DFT results

a cluster of 4 Al atoms on adsorbate-free Si(100) in the p(2×2) buckled-dimer reconstruction (most stable of the structures adsorbed flat) was studied in r2SCAN+rVV10 (remark: the flat form isn't level), where its shortest Al-Al distance within the cluster equals 2.57 Å, its shortest distance to a surface Si atom equals 2.44 Å, its net Bader charge on the cluster equals 3.40 e, its net Hirshfeld spin moment on the cluster equals 0.0 μB and its adhesion energy against the free cluster frozen in this shape (positive if bound) equals 9.88 eV.
a 4-atom Al cluster on W(110) (lowest heaped or upright form) was studied in r2SCAN+rVV10, where its shortest Al-Al distance within the cluster equals 2.52 Å, its shortest distance to a surface W atom equals 2.55 Å, its net Hirshfeld spin moment on the cluster equals 0.0 μB and its adhesion energy against the free cluster frozen in this shape (positive if bound) equals 10.54 eV.
supported Al_6 cluster on bare β-phase Si3N4(0001) (energetically preferred 3D or upright adsorption geometry) was studied in r2SCAN+rVV10 (remark: the surface is metastable, as it has a lower form), where its shortest Al-Al distance within the cluster equals 2.50 Å, its shortest distance to a surface N atom equals 1.87 Å, its net Hirshfeld spin moment on the cluster equals 0.0 μB and its adhesion energy against the free cluster frozen in this shape (positive if bound) equals 17.28 eV.
Within r2SCAN+rVV10, a supported Al_2 cluster on a graphene sheet (most stable of the structures adsorbed flat) is found to have a shortest Al-Al distance within the cluster of 2.95 Å, a shortest distance to a surface C atom of 2.50 Å, a net Bader charge on the cluster of 0.95 e, a net Hirshfeld spin moment on the cluster of 0.8 μB and an adhesion energy against the free cluster frozen in this shape (positive if bound) of 0.69 eV.